DFT results

formula & case & method & remark & E(pre-reaction complex) − E(empty glass) − E(free molecule) [eV] \\
\hline
GeSe in the amorphous state & reaction Ge-Se + HCl → Ge-Cl + H-Se of one molecule with one Ge-Se bond, one typical 2.43 Å bond, attacked Ge coordination: 2 Se + 1 Ge, leaving Se coordination: 2 Ge, angle at leaving Se: 104° & PBE0-D3(BJ) on r2SCAN+rVV10 geometries & not checked against measurements; a learned potential made the glass & 0.25 \\
Al$_3$O$_3$N in the amorphous state & reaction Al-N + H2 → Al-H + H-N of one molecule with one Al-N bond, r(Al–N) = 1.92 Å, one bond selected for low E$_{TS}$, attacked Al CN = 1 (O) + 3 (N), leaving N CN = 4 (Al), θ(Al–N–Al) = 101°/106°/133° to this bond & PBE0-D3(BJ) on r2SCAN+rVV10 geometries & not checked against measurements; a learned potential made the glass; the search is unsure in glasses with a metal & 0.55 \\
porous OSG low-k dielectric (SiCOH) with Si:CH3 = 3:2 (represented by Si$_{27}$C$_{18}$O$_{45}$H$_{54}$) & reaction Si-CH3 + CH3OH → Si-OCH3 + CH4 of one molecule with one Si-CH3 bond, for one 1.84 Å Si–C bond selected for low transition-state energy, attacked Si coordinated by 3 O and 1 C, leaving C by 3 H and 1 Si, at 110°, 111° and 111° to the breaking bond & PBE0-D3(BJ) on r2SCAN+rVV10 geometries & not checked against measurements; the glass is a bond-switching model & -0.52 \\